Simulation summary

DFT (r2SCAN) run on Al1 Hf1 Sc1 Zn1 in P4mm finished: elastic shear modulus = 44.7 GPa, tensile modulus = 117 GPa, lateral contraction ratio ν = 0.31, density = 7.14 g/cm³, bulk modulus under hydrostatic loading = 101 GPa, elastic anisotropy (universal index) = 5.9
r2SCAN+rVV10 run on CuC3N3H4Br in P-1 finished: computed band gap = 2.48 eV
DFT (r2SCAN) run on Ag8 Al4 Ba1 in I4/mmm finished: σ_abs/V for a small spherical nanoparticle in water at λ = 400–700 nm = 19 μm²/μm³, σ_abs/V for a small spherical nanoparticle in water at λ = 700–1350 nm = 4.2 μm²/μm³
r2SCAN+U run on O8 P2 V3 in P-1 finished: electron effective mass m_n* (density of states) = 3.1 m_e, effective density of states in the conduction band at 300 K = 1.3e+20 cm⁻³, energy separation to the next conduction band of the same spin = 0.02 eV, m_h* (DOS) = 24 m_e, hole effective density of states (Nv) at 300 K = 3e+21 cm⁻³, splitting between the top valence band and the next same-spin band = 0.00 eV